Calculated properties

r²SCAN+rVV10 run on monoclinic K2TcI4Br2 (C2/m) finished: abs(m_spin) on Tc (SOC) = 2.20 μ_B